Computed values

When P21/c monoclinic ZrO<sub>2</sub> with 6.25% La and 6.25% Ga cation-site substitution and 3.12% compensating O-site vacancies (stress-free, one quasi-random Zr28La2Ga2O62 cell) is calculated with DFT-PBEsol, the mean static relative permittivity at constant strain is 22.0, the minimum principal value of the static relative permittivity tensor at fixed strain is 18.8, the intermediate principal clamped static permittivity ε^S is 22.9 and the maximum principal value of the clamped static dielectric tensor (constant strain) is 24.5.
When the complex formed by Zr replacing Si and an O vacancy in α-quartz silica (#154) (charge +1, spin 1/2, about C1 symmetry, nucleus: O with 2 Si at 1.59 to 1.64 Å, 1.59 Å from the atom with the most spin) is calculated with r2SCAN on HSE06 geometries (remark: this charge is never the stable one), the electric quadrupole interaction constant eQV_zz/h of O-17 is -4.88 MHz and the local spin population from Voronoi analysis is 0.064 electrons.
We ran DFT-PBEsol on the [3-31] step on the (110) surface of molybdenum disilicide (C11b structure, unreconstructed, one layer high, from the vicinal (2 1 -3) surface with terraces 3.4 Å wide, for the Mo atom with 6 neighbours within 3.13 Å) and found that its outward relaxation perpendicular to the vicinal surface relative to the bulk-terminated position is -0.12 Å, its average bond length change relative to bulk is -3.2 % and its occupied d-band center relative to the Fermi level is -2.19 eV.
When the Ni vacancy on Al-terminated D513 Ni2Al3(10-10) (ideal cut, lowest-energy termination) is calculated with PBEsol + transition-state theory with r2SCAN vibrations (remark: the same calculation in r2SCAN missed its lab check on pure metals' adatoms; its lowest form is Al vacancy plus Al on Ni's site; a lower path may exist), the log10 of the single-defect diffusivity in the [010] direction in cm² s⁻¹ at 300 °C is -20.6, the log10 of the surface diffusion coefficient for mass transport times layer thickness, δD_s in cm³/s, at 100 °C along [010] for the stoichiometric crystal is -41.3, the log10 of the surface diffusion coefficient for mass transport times layer thickness, δD_s in cm³/s, at 300 °C along [010] for the stoichiometric crystal is -29.7 and the log10 of the surface diffusion coefficient for mass transport times layer thickness, δD_s in cm³/s, at 400 °C along [010] for the stoichiometric crystal is -26.5.
We ran ωB97M-V//ωB97X-D3(BJ) on the gas-phase abstraction Pt(MeCp)(CH3)3 + CH3 → Pt(MeCp)(CH2)(CH3)2 + CH4 (remark: this method missed its lab check on transition metals' reaction enthalpies) and found that its H(products) − H(reactants) at 298 K is -21.4 kJ/mol, its Gibbs free energy of the products relative to the reactants at 100 °C and 1 bar is -20.0 kJ/mol, its Gibbs free energy of the products relative to the reactants at 200 °C and 1 bar is -19.8 kJ/mol, its Gibbs free energy of the products relative to the reactants at 300 °C and 1 bar is -19.5 kJ/mol and its Gibbs free energy of the products relative to the reactants at 400 °C and 1 bar is -19.3 kJ/mol.
When interstitial hydrogen atom at an I₂-type stacking fault on (0001) in cadmium selenide (#186) (charge +1) is calculated with HSE06 on r2SCAN geometries (remark: not checked against measurements), the minimum segregation energy over sites in the planar fault, for the side of the polar fault on which the defect has the lower energy, negative if bound to the fault is 0.001 eV and the minimum segregation energy over sites near the planar fault, for the side of the polar fault on which the defect has the lower energy, negative if bound to the fault is -0.013 eV.
When Na replacing Ga in gallium nitride (in its lowest form at each charge) is calculated with DFT-r2SCAN (remark: not checked against measurements), the ΔV<sub>rel</sub> (q = -1, E<sub>F</sub> = E<sub>V</sub>) is 7.7 Å³, the relaxation volume in charge state -1 with the Fermi level at the conduction band minimum is 2.0 Å³, the rate of change of the formation energy with equibiaxial tensile strain in (001), charge -1, Fermi level at the top of the valence band is -117 meV/%, the strain derivative of the defect formation energy for uniaxial stress along [100] (tensile strain positive), charge state -1, E<sub>F</sub> at the VBM, minimum over defect orientations is -59 meV/% and the upper limit over orientations of the formation energy vs. tensile strain slope, uniaxial stress along [100], charge -1, Fermi energy at the valence band edge is -30 meV/%.
When F at a substitutional site in trigonal tellurium (#152) is calculated with r2SCAN+rVV10, the number of unpaired electrons (q = +1) is 0.0, the number of unpaired electrons (q = 0) is 1, the number of unpaired electrons (q = -1) is 0.0 and the m<sub>loc</sub>(F), q = 0, PAW-sphere projection is 0.01 μB.